First-principles data

Calculations on Cu2AuIn4 in C2/m with r2SCAN yield a lowest zone-center optical phonon frequency (negative if imaginary) of 62.31 cm⁻¹.
With HSE06, we obtain for Hf3Ga3Al2 in Pmmm, no. 47 a lowest zone-center optical phonon frequency (negative if imaginary) of 91.21 cm⁻¹.
With SevenNet-l3i5 (machine-learned potential), we obtain for Mn2IrCo2NiAl2 in Imma, no. 74 a lowest zone-center optical phonon frequency (negative if imaginary) of 71.60 cm⁻¹.
With PBEsol, we obtain for LaAuPb in P6_3mc, no. 186 a lowest zone-center optical phonon frequency (negative if imaginary) of 56.03 cm⁻¹.
Calculations on CsKPdSi2 in P-6m2, no. 187 with PBEsol yield a lowest zone-center optical phonon frequency (negative if imaginary) of 25.05 cm⁻¹.
With SevenNet-0 (machine-learned potential), we obtain for Ta2Au9Ni in P4/mmm, no. 123 a lowest zone-center optical phonon frequency (negative if imaginary) of -79.06 cm⁻¹.
With PBEsol, we obtain for Fe2NiAlC in P4/mmm a lowest zone-center optical phonon frequency (negative if imaginary) of 140.8 cm⁻¹.
With MACE-MPA-0 (machine-learned potential), we obtain for MnRuFeAl in F-43m, no. 216 (remark: not the ground state) a lowest zone-center optical phonon frequency (negative if imaginary) of 189.8 cm⁻¹.
With vdW-DF2, we obtain for Rb2NbO3F in I4mm, no. 107 a lowest zone-center optical phonon frequency (negative if imaginary) of -107.9 cm⁻¹.
Calculations on Nb4Cu3 in P6/mmm, no. 191 with HISS yield a lowest zone-center optical phonon frequency (negative if imaginary) of 111.2 cm⁻¹.
With SevenNet-l3i5 (machine-learned potential), we obtain for Y2IrZn in P4/mmm, no. 123 a lowest zone-center optical phonon frequency (negative if imaginary) of 84.05 cm⁻¹.
With PBEsol, we obtain for Li2CdSiS2Se2 in Fmm2, no. 42 a lowest zone-center optical phonon frequency (negative if imaginary) of 56.88 cm⁻¹, a mean high-frequency relative permittivity of 5.394 and a long-wavelength refractive index n∞ averaged over polarisation directions of 2.322.
With rVV10, we obtain for C29H23OP in Cc, no. 9 (at 0.5 gigapascals) a lowest zone-center optical phonon frequency (negative if imaginary) of 33.52 cm⁻¹.
Calculations on SrCaCu4O6 in P2_1/m, no. 11 with PBEsol yield a lowest zone-center optical phonon frequency (negative if imaginary) of 65.60 cm⁻¹.
Calculations on HgF in I4/mmm, no. 139 (at 1.5 gigapascals) with HSE06+D3 yield a lowest zone-center optical phonon frequency (negative if imaginary) of 39.67 cm⁻¹.
With PBEsol, we obtain for MnNi2Li in Fm-3m, no. 225 a lowest zone-center optical phonon frequency (negative if imaginary) of 202.3 cm⁻¹.
Calculations on CuHg2GaTe4 in I-4 with r2SCAN yield a lowest zone-center optical phonon frequency (negative if imaginary) of 28.00 cm⁻¹.
Calculations on IrRu8 in I4/mmm, no. 139 with SevenNet-l3i5 (machine-learned potential) yield a lowest zone-center optical phonon frequency (negative if imaginary) of 66.13 cm⁻¹.
Calculations on Cu2ZnSi2 in C2/m, no. 12 with PBEsol yield a lowest zone-center optical phonon frequency (negative if imaginary) of 33.69 cm⁻¹.
With WC, we obtain for BaLuTe2F in P4/mmm, no. 123 a lowest zone-center optical phonon frequency (negative if imaginary) of 39.86 cm⁻¹.
With PBEsol, we obtain for CuBGe4N4 in P-43m, no. 215 (remark: doubtful: two programs disagree under PBEsol) a lowest zone-center optical phonon frequency (negative if imaginary) of -105.2 cm⁻¹.
With MACE-MPA-0 (machine-learned potential), we obtain for Sc6ZrTa in Pmm2, no. 25 a lowest zone-center optical phonon frequency (negative if imaginary) of 79.68 cm⁻¹.
Calculations on β-Mn2V2O7 in C2/m, no. 12 ((001) plane strained biaxially by -1.6%) with r2SCAN yield a lowest zone-center optical phonon frequency (negative if imaginary) of 106.6 cm⁻¹.
With r2SCAN, we obtain for NbCo4Ge3 in I4/mmm, no. 139 (remark: doubtful: it relaxed to a cell whose proportions differ from the given one's by over 8%) a lowest zone-center optical phonon frequency (negative if imaginary) of 121.5 cm⁻¹.